Ti2CB [P-3m1] by PBEsol → bulk modulus B_0 221 GPa
Ta₃Al₅ intermetallic [Cmmm] by SevenNet-0 (machine-learned potential) → bulk modulus B_0 147 GPa
lanthanum aluminum silicide LaAlSi [I4₁md] by PET-OMAD-S (machine-learned potential) → bulk modulus B_0 79 GPa
Cd₂Si₂PSb₃ [C2] by SG4 → bulk modulus B_0 58 GPa
Ge₄Se₂STe [Cmmm] by PBEsol → bulk modulus B_0 64 GPa
ZnY₂ intermetallic [P4/mmm] by PBEsol → bulk modulus B_0 53 GPa
LuSbO₄ [Cmmm] by PBEsol → bulk modulus B_0 178 GPa
yttrium zirconium nitride Y₂ZrN₃ [I4/mmm] by PBEsol → bulk modulus B_0 198 GPa